Simulation summary

Th2RuB10 [Pbam]; r2SCAN meta-GGA; mean Bader basin volume (Th): 19.5 Å³; mean Bader basin volume (Ru): 15.2 Å³; mean Bader basin volume (B): 8.4 Å³
BaScZn4 [P6/mmm, hexagonal]; r2SCAN meta-GGA; mean Bader basin volume (Ba): 30.8 Å³; mean Bader basin volume (Sc): 12.0 Å³; mean Bader basin volume (Zn): 22.7 Å³
La4Pd12Si [Im-3m, cubic]; r2SCAN meta-GGA; mean Bader basin volume (La): 18.8 Å³; mean Bader basin volume (Pd): 19.0 Å³; mean Bader basin volume (Si): 11.8 Å³
B6CrO18ScSr6 [R-3, rhombohedral]; r2SCAN+U; mean Bader basin volume (Sr): 16.1 Å³; mean Bader basin volume (Sc): 8.4 Å³; mean Bader basin volume (Cr): 7.6 Å³; mean Bader basin volume (B): 1.5 Å³; mean Bader basin volume (O): 14.4 Å³
BiGa2Zr5 [I4/mcm, tetragonal]; r2SCAN meta-GGA; mean Bader basin volume (Zr): 18.4 Å³; mean Bader basin volume (Ga): 23.0 Å³; mean Bader basin volume (Bi): 32.0 Å³
BRh4Sr [P6/mmm, hexagonal]; r2SCAN meta-GGA; mean Bader basin volume (Sr): 16.6 Å³; mean Bader basin volume (Rh): 17.6 Å³; mean Bader basin volume (B): 7.0 Å³
hexagonal LuMnO3 [P63cm, hexagonal]; r2SCAN+U; mean Bader basin volume (Lu): 11.4 Å³; mean Bader basin volume (Mn): 9.1 Å³; mean Bader basin volume (O): 13.1 Å³
Cl6Cs2TiTl [P-1, triclinic]; r2SCAN+U+rVV10; mean Bader basin volume (Cs): 40.0 Å³; mean Bader basin volume (Tl): 29.2 Å³; mean Bader basin volume (Ti): 9.5 Å³; mean Bader basin volume (Cl): 32.9 Å³